trigonal Li₄BH₄Cl₃ [P31c, no. 159]
functional: r²SCAN
high-frequency dielectric constant ε∞: 2.46
wavenumber of the lowest optical phonon at the Γ point: 37 1/cm
highest zone-centre vibrational frequency including the LO shift: 2484 1/cm

rhombohedral SnCsF₃ [R3m, no. 160]
functional: r²SCAN
formation energy per atom: -2.66 eV/atom

rhombohedral Al₃Co₂Na₅O₁₀ [R3̄m, no. 166]
functional: HSE
computed band gap: 4.27 eV

trigonal MgEu₃Si₂O₈ [P3̄, no. 147]
functional: r²SCAN
computed band gap: 0.75 eV